Calculated properties

| Compound | Space group | Theory | Result |
|---|---|---|---|
| SmCrO3 | Pnma | r2SCAN+U | root-mean-square displacement of Sm along one axis at 0 K 0.031 Å; root-mean-square displacement of Cr along one axis at 0 K 0.034 Å; root-mean-square displacement of O along one axis at 0 K 0.053 Å |
| SrTi4O8 | No. 2 | r2SCAN+U | root-mean-square displacement of Sr along one axis at 0 K 0.045 Å; root-mean-square displacement of Ti along one axis at 0 K 0.041 Å; root-mean-square displacement of O along one axis at 0 K 0.054 Å |
| SeO2 | No. 135 | r2SCAN+rVV10 | root-mean-square displacement of Se along one axis at 0 K 0.042 Å; root-mean-square displacement of O along one axis at 0 K 0.066 Å |
| BaSnTe2 | No. 14 | r2SCAN+rVV10 | root-mean-square displacement of Ba along one axis at 0 K 0.045 Å; root-mean-square displacement of Sn along one axis at 0 K 0.048 Å; root-mean-square displacement of Te along one axis at 0 K 0.045 Å |
| BaSrF2 | No. 166 | r2SCAN | root-mean-square displacement of Ba along one axis at 0 K 0.041 Å; root-mean-square displacement of Sr along one axis at 0 K 0.048 Å; root-mean-square displacement of F along one axis at 0 K 0.070 Å |
| RbSmS2 | No. 166 | r2SCAN+rVV10 | root-mean-square displacement of Rb along one axis at 0 K 0.050 Å; root-mean-square displacement of Sm along one axis at 0 K 0.036 Å; root-mean-square displacement of S along one axis at 0 K 0.052 Å |
| DyAlO3 | No. 62 | r2SCAN | root-mean-square displacement of Dy along one axis at 0 K 0.030 Å; root-mean-square displacement of Al along one axis at 0 K 0.041 Å; root-mean-square displacement of O along one axis at 0 K 0.051 Å |
| Mg2GaO2(BO3) | No. 55 | r2SCAN | root-mean-square displacement of Mg along one axis at 0 K 0.048 Å; root-mean-square displacement of Ga along one axis at 0 K 0.036 Å; root-mean-square displacement of B along one axis at 0 K 0.049 Å; root-mean-square displacement of O along one axis at 0 K 0.051 Å |
| stannite-type Cu2FeGeS4 | - | r2SCAN | root-mean-square displacement of Cu along one axis at 0 K 0.052 Å; root-mean-square displacement of Fe along one axis at 0 K 0.048 Å; root-mean-square displacement of Ge along one axis at 0 K 0.041 Å; root-mean-square displacement of S along one axis at 0 K 0.050 Å |
| LiBiF4 | I41/a | r2SCAN | root-mean-square displacement of Li along one axis at 0 K 0.084 Å; root-mean-square displacement of Bi along one axis at 0 K 0.033 Å; root-mean-square displacement of F along one axis at 0 K 0.068 Å |
| Zn3Mo2O9 | No. 11 | r2SCAN | root-mean-square displacement of Zn along one axis at 0 K 0.046 Å; root-mean-square displacement of Mo along one axis at 0 K 0.036 Å; root-mean-square displacement of O along one axis at 0 K 0.067 Å |
| beta-Y2NCl3 | No. 12 | r2SCAN | root-mean-square displacement of Y along one axis at 0 K 0.039 Å; root-mean-square displacement of N along one axis at 0 K 0.056 Å; root-mean-square displacement of Cl along one axis at 0 K 0.055 Å |
| Bi2FeInO6 | No. 146 | r2SCAN+U | root-mean-square displacement of Bi along one axis at 0 K 0.032 Å; root-mean-square displacement of Fe along one axis at 0 K 0.040 Å; root-mean-square displacement of In along one axis at 0 K 0.033 Å; root-mean-square displacement of O along one axis at 0 K 0.059 Å |
| Sr3Cr2Ge3O12 garnet | - | r2SCAN+U | root-mean-square displacement of Sr along one axis at 0 K 0.037 Å; root-mean-square displacement of Cr along one axis at 0 K 0.036 Å; root-mean-square displacement of Ge along one axis at 0 K 0.033 Å; root-mean-square displacement of O along one axis at 0 K 0.053 Å |
| BaNd2CoS5 | No. 140 | r2SCAN | root-mean-square displacement of Ba along one axis at 0 K 0.042 Å; root-mean-square displacement of Nd along one axis at 0 K 0.036 Å; root-mean-square displacement of Co along one axis at 0 K 0.044 Å; root-mean-square displacement of S along one axis at 0 K 0.055 Å |
| rock-salt CaS | Fm-3m | r2SCAN | root-mean-square displacement of Ca along one axis at 0 K 0.050 Å; root-mean-square displacement of S along one axis at 0 K 0.052 Å |
| BaYCuS3 | Cmcm | r2SCAN | root-mean-square displacement of Ba along one axis at 0 K 0.041 Å; root-mean-square displacement of Y along one axis at 0 K 0.039 Å; root-mean-square displacement of Cu along one axis at 0 K 0.052 Å; root-mean-square displacement of S along one axis at 0 K 0.051 Å |
| stillwellite-type PrGeBO5 | No. 144 | r2SCAN | root-mean-square displacement of Pr along one axis at 0 K 0.032 Å; root-mean-square displacement of Ge along one axis at 0 K 0.034 Å; root-mean-square displacement of B along one axis at 0 K 0.050 Å; root-mean-square displacement of O along one axis at 0 K 0.057 Å |
| BaTb2O4 | No. 62 | r2SCAN | root-mean-square displacement of Ba along one axis at 0 K 0.036 Å; root-mean-square displacement of Tb along one axis at 0 K 0.030 Å; root-mean-square displacement of O along one axis at 0 K 0.058 Å |
| HfTaO3N | No. 4 | r2SCAN | root-mean-square displacement of Hf along one axis at 0 K 0.026 Å; root-mean-square displacement of Ta along one axis at 0 K 0.025 Å; root-mean-square displacement of O along one axis at 0 K 0.052 Å; root-mean-square displacement of N along one axis at 0 K 0.049 Å |
| D023 MnPd3 | No. 139 | r2SCAN | root-mean-square displacement of Mn along one axis at 0 K 0.044 Å; root-mean-square displacement of Pd along one axis at 0 K 0.036 Å |
| SrLa2O4 | No. 62 | r2SCAN | root-mean-square displacement of Sr along one axis at 0 K 0.044 Å; root-mean-square displacement of La along one axis at 0 K 0.034 Å; root-mean-square displacement of O along one axis at 0 K 0.064 Å |
| Sc3GeSe2 | Immm | r2SCAN | root-mean-square displacement of Sc along one axis at 0 K 0.047 Å; root-mean-square displacement of Ge along one axis at 0 K 0.039 Å; root-mean-square displacement of Se along one axis at 0 K 0.040 Å |
| SrScO(BO3) | No. 62 | r2SCAN | root-mean-square displacement of Sr along one axis at 0 K 0.039 Å; root-mean-square displacement of Sc along one axis at 0 K 0.042 Å; root-mean-square displacement of B along one axis at 0 K 0.052 Å; root-mean-square displacement of O along one axis at 0 K 0.057 Å |